ordered Mg0.5Cd0.5Te in R3m, Ga substituting for Cd, 1 in 7
functional: DFT (PBE)
remark: doubtful
M_tot per cell: 0.249 μ_B
largest local spin magnetic moment μ_spin: 0.053 μ_B

PbSn4Se5 in I4/mmm, As substituting for Se (next to 4 Pb and 2 Sn), 20% As
functional: r2SCAN meta-GGA
remark: doubtful
M_tot per cell: 0.000 μ_B
largest local spin magnetic moment μ_spin: 0.000 μ_B

ordered W0.5Mo0.5S1.5Se0.5 in R3m, Sb substituting for Se, under -1.5% of biaxial strain in the (0001) plane (on the ordered crystal's own axes), 1 in 4
functional: rSCAN
remark: doubtful: the moment doesn't fit the electron count, so bands are partly filled on this k-mesh
M_tot per cell: 0.758 μ_B
largest local spin magnetic moment μ_spin: 0.095 μ_B

MgTe (magnesium telluride) in P6422, neutral vacant Mg site, 24-atom cell
functional: r2SCAN meta-GGA
remark: doubtful: the moment doesn't fit the electron count, so bands are partly filled on this k-mesh
M_tot per cell: 1.422 μ_B
largest local spin magnetic moment μ_spin: 0.153 μ_B

M'-YTaO4 in P2/c, N substituting for O (3-fold site), 12.5% N
functional: DFT-LDA
M_tot per cell: 1 μ_B
largest local spin magnetic moment μ_spin: 0.638 μ_B

NbPO5 in P4/nmm, Si substituting for P, 1 in 4
functional: DFT (PBE)
remark: doubtful
M_tot per cell: 0.000 μ_B
largest local spin magnetic moment μ_spin: 0.000 μ_B

ordered Sc0.5Al0.5N in Cm, neutral vacant Sc site (site 2 of 3), 36-atom cell
functional: DFT-LDA
remark: doubtful
M_tot per cell: 0.081 μ_B
largest local spin magnetic moment μ_spin: 0.015 μ_B

C in Fmmm, neutral interstitial H atom, 24-atom cell
functional: HSEsol
remark: doubtful
M_tot per cell: 1 μ_B

scheelite LaNbO4, Ti substituting for Nb, 1 in 4
functional: DFT (PBE)
M_tot per cell: 1 μ_B
largest local spin magnetic moment μ_spin: 0.137 μ_B

tausonite (SrTiO3), Fe substituting for Ti, 1 in 8
functional: DFT (PBEsol)
remark: doubtful: the run may have ended in a false, metastable or unconverged electronic or spin state
M_tot per cell: 2.001 μ_B
largest local spin magnetic moment μ_spin: 1.678 μ_B

ordered SrZr0.5Ti0.5O3 in I4/m, Bi substituting for Zr, 1 in 4
functional: DFT (PBE)
remark: doubtful
M_tot per cell: 0.111 μ_B
largest local spin magnetic moment μ_spin: 0.038 μ_B

Ca3PbF8 (calcium lead fluoride) in Pm-3m, neutral vacant F site, 24-atom cell
functional: DFT (PBE)
M_tot per cell: 1 μ_B
largest local spin magnetic moment μ_spin: 0.241 μ_B

β-Si3N4, neutral vacant N site (site 2 of 2), 28-atom cell
functional: DFT (PBE)
remark: doubtful
M_tot per cell: 0.500 μ_B
largest local spin magnetic moment μ_spin: 0.035 μ_B

In2Ga2Se3Te in P3m1, Bi substituting for Te, 1 in 4
functional: PBE+D4
remark: doubtful: the moment doesn't fit the electron count, so bands are partly filled on this k-mesh
M_tot per cell: 0.666 μ_B
largest local spin magnetic moment μ_spin: 0.359 μ_B

ferroelectric LiTaO3 in R3c, Pd substituting for Li, 1 in 8
functional: rSCAN
M_tot per cell: 1 μ_B
largest local spin magnetic moment μ_spin: 0.779 μ_B

beta-Ge3N4 in P63/m, C substituting for N (site 2 of 2), 12.5% C
functional: r2SCAN meta-GGA
remark: doubtful
M_tot per cell: 0.111 μ_B
largest local spin magnetic moment μ_spin: 0.058 μ_B

ordered BiSbSe0.5Te2.5 in Cm, neutral vacant Bi site (site 1 of 2), 30-atom cell
functional: PBE+D3(BJ)
remark: doubtful: the moment doesn't fit the electron count, so bands are partly filled on this k-mesh
M_tot per cell: 0.724 μ_B
largest local spin magnetic moment μ_spin: 0.073 μ_B

ordered Ga0.5Al0.5As in P3m1, neutral vacant Al site (site 1 of 2), under +2.4% of biaxial strain in the (0001) plane, 32-atom cell
functional: HSE06 hybrid DFT
remark: doubtful
M_tot per cell: 0.000 μ_B
largest local spin magnetic moment μ_spin: 0.000 μ_B

Hf3TiS5Se3 in P3m1, Nb substituting for Ti, 1 in 4
functional: vdW-DF2
remark: doubtful
M_tot per cell: 0.496 μ_B
largest local spin magnetic moment μ_spin: 0.221 μ_B

ordered Mg0.75Zn0.25O in Pmm2, N substituting for O (site 3 of 4), 1 in 16
functional: DFT-LDA
M_tot per cell: 1 μ_B
largest local spin magnetic moment μ_spin: 0.441 μ_B

In5GaSe6, neutral In vacancy (site 4 of 5) in a sheet, 36-atom cell
functional: r2SCAN+rVV10
M_tot per cell: 0.967 μ_B
largest local spin magnetic moment μ_spin: 0.116 μ_B

O3-NaRhO2, Mg substituting for Na, under -3% of biaxial strain in the (0001) plane, 25% Mg
functional: LAK
M_tot per cell: 1 μ_B
largest local spin magnetic moment μ_spin: 0.841 μ_B

ordered In0.25Ga0.25Al0.5N in Pm, Mg substituting for Ga, 1 in 4
functional: PBE0
remark: doubtful
M_tot per cell: 0.000 μ_B
largest local spin magnetic moment μ_spin: 0.000 μ_B

MgCdZn2S4 in P3m1, neutral Zn vacancy (site 1 of 2), 32-atom cell
functional: DFT (PBE)
remark: doubtful: the moment doesn't fit the electron count, so bands are partly filled on this k-mesh
M_tot per cell: 1.574 μ_B
largest local spin magnetic moment μ_spin: 0.263 μ_B